Simulation summary

compound & symmetry & system & theory & remark & result \\
\hline
Au$_{5}$Ag & P4/mmm, #123 & point defect Pt$_{Ag}$, substituted fraction x = 1/4 & r²SCAN+rVV10 & - & energy of substitution 0.14 eV \\
Sc$_{2}$SiSe(110) surface & Cmcm, #63 & thickness t = 7.6 Å & HSE06 & - & electronic DOS in a window of about ±0.2 eV centered on the Fermi energy 0.587 states/eV per atom \\
WSi$_{2}$C$_{3}$(100) surface & I-4m2, #119 & thickness t = 9.3 Å & PET-OMat-S (machine-learned potential) & - & specific surface energy 1.84 J/m^2 \\
Rb2NaMnH6 & P-3m1 & (11-20) surface, 11.9 Å film & revTPSS & doubtful: it includes the strain energy of another functional's geometry & specific surface energy 0.24 J/m^2 \\
LuHOSe & P2$_{1}$/m, #11 & - & r²SCAN & - & average electron effective mass 1.23 m₀ \\
Sr$_{2}$CoCuP$_{2}$ & P-6m2, #187 & point defect P$_{Cu}^{0}$, supercell of 24 atoms & HSE12s & - & electronic DOS in a window of about ±0.4 eV centered on the Fermi energy 0.177 states/eV per atom; electron spin polarization in an energy window around E$_{F}$ 2.98 %; maximum atom-resolved spin moment 2.036 μ_B \\
KLi$_{2}$AcBi$_{2}$(11-20) surface & P-3m1, #164 & thickness t = 7.3 Å & HSE06 & - & computed smallest direct gap 0.955 eV \\
AgCuO$_{2}$(001) surface & P2$_{1}$/c, #14 & thickness t = 9.6 Å & PBEsol & - & computed E$_{gap}$ 0.00 eV \\
infinite-layer SrCuO$_{2}$ & - & point defect N$_{O}$, substituted fraction x = 1/16 & AM05 & doubtful: it includes the strain energy of another functional's geometry & energy of substitution 4.24 eV \\
SbSeCl & R-3m, #166 & isolated sheet, 2L & TASK & - & electron affinity χ 3.90 eV \\
InGeTe$_{3}$ & P-31m, #162 & - & r²SCAN+rVV10 & - & formation energy per atom -0.26 eV per atom \\
AuCoS$_{2}$ & P2/c, #13 & point defect Hg$_{Au}$, substituted fraction x = 1/8 & HSE06 & - & energy of substitution 0.71 eV \\
Co4PdNi3 & C2/m & neutral Pd vacancy, 32-atom cell & r²SCAN & - & electronic DOS in a window of about ±0.4 eV centered on the Fermi energy 0.983 states/eV per atom; electron spin polarization in an energy window around E$_{F}$ -71.80 %; net spin magnetic moment per cell 39.87 μ_B; maximum atom-resolved spin moment 2.056 μ_B \\
Mg$_{4}$Au$_{3}$Ga & P4/mmm, #123 & - & OFR2 & - & computed E$_{gap}$ 0.00 eV \\
WMoSe2Te2 & Cm & sheet, 1 layer & HSE06+D3 & - & computed smallest direct gap 1.664 eV \\
NbW$_{3}$S$_{7}$Se & P3m1, #156 & - & GFN1-xTB (tight binding) & - & electronic DOS in a window of about ±0.4 eV centered on the Fermi energy 0.300 states/eV per atom \\
Bi2FeAlO6 & R-3 & neutral Fe-on-Bi antisite, 40-atom cell & PBEsol+DMFT & not the ground state & largest screened d-shell local moment in the paramagnetic phase 4.794 μ_B; largest instantaneous d-electron local moment 4.814 μ_B \\
Nb$_{3}$MnSe$_{6}$ & P6$_{3}$22, #182 & point defect Ti$_{Nb}$ (site 2 of 2), substituted fraction x = 1/12 & PBEsol & - & electronic DOS in a window of about ±0.4 eV centered on the Fermi energy 0.430 states/eV per atom; net spin magnetic moment per cell 15.72 μ_B; maximum atom-resolved spin moment 3.739 μ_B \\
Y$_{2}$ZrN$_{3}$(10-10) surface & P-3m1, #164 & thickness t = 5.8 Å & r²SCAN+SOC & - & electronic DOS in a window of about ±0.2 eV centered on the Fermi energy 0.319 states/eV per atom \\
NbNi3 & P63/mmc & - & HSE06 & - & C$_{33}$ 389.1 GPa; C$_{44}$ 72.35 GPa; highest Γ-point phonon frequency of the simulation cell 277.2 1/cm; Poisson's ratio ν$_{H}$ in the Hill approximation 0.307; longitudinal sound speed in the polycrystalline material 6.255 km/s; polycrystalline shear wave velocity 3.300 km/s \\
ZrPdIn$_{2}$ & - & film with its surfaces parallel to the (001) planes, ≈10-Å-thick layer with the outermost In substituted by Al, indices in the ordered crystal's lattice basis & HSE06 & - & computed E$_{gap}$ 0.00 eV \\
TiPd$_{2}$Zn$_{3}$(110) surface & P4mm, #99 & thickness t = 9.0 Å & PBEsol & - & electron spin polarization in an energy window around E$_{F}$ 4.90 %; maximum atom-resolved spin moment 0.238 μ_B \\
stannite Cu$_{2}$ZnGeSe$_{4}$ & - & point defect Sn$_{Cu}$, substituted fraction x = 1/8 & LDA & doubtful: it includes the strain energy of another functional's geometry & energy of substitution 1.78 eV \\
Sc4TaP4N & Immm & - & PBEsol & - & electronic DOS in a window of about ±0.4 eV centered on the Fermi energy 0.271 states/eV per atom \\